Simulation summary

| compound | system | theory | remark | (+2/+1) charge transition level above the VBM of amorphous In2O3 [eV] |
|---|---|---|---|---|
| Hf on In's site near the interface of amorphous HfO2 on amorphous In2O3 | 3.0 Å into the amorphous In2O3 from interface 1 | HSE06 | one site in one model; a metastable level; the glass itself may hold the carrier; this method missed its lab check | 0.51 |